HSE06 hybrid DFT predicts that CaMgO4 (space group P21/c) has a lattice constant a of 5.109 Å, a lattice constant b of 5.054 Å, a lattice constant c of 5.178 Å, a density of 3.189 g/cm³ and a mean distance to the nearest neighbour of 1.707 Å.
GGA-PBEsol gives VFe3 (space group Pm-3m) (remark: doubtful) a lattice constant a of 3.501 Å, a density of 8.452 g/cm³ and a mean distance to the nearest neighbour of 2.476 Å.